Calculated properties

With rev-vdW-DF2, we obtain for MgGa2Te2Se2 (C2) (remark: doubtful: it includes the strain energy of another functional's geometry) an energy of mixing from MgGa2Te4 and MgGa2Se4 in the I-4 structure of 10.85 meV/atom.